Calculated properties

* hydroxylated wurtzite ZnO(0001), with 5.6 bridging OH per nm², surface Zn atom (bonded to 5 O; 1.2 Å below the adsorbate-free surface's top heavy atom; one of 2 alike) beside the adsorbed product of the step O-H* + O-InMe2* → (O)2InMe* + CH4 (earlier: InMe3 binds at O-H and loses Me as CH4), coverage 0.92 per nm²: PBEsol ΔSCF on r2SCAN+rVV10 geometries (remark: its lab check passed, but had no case like this; the slab has an unscreened polarization field; the slab's own field lowers the top's lines by roughly 0.2 eV against the substrate's; its calibration, in a metal, may not carry over; the product may have lower forms) Zn 2p3/2 binding energy (referenced to the vacuum level of the adsorbate-free surface, calibrated to one measured line) 1023.89 eV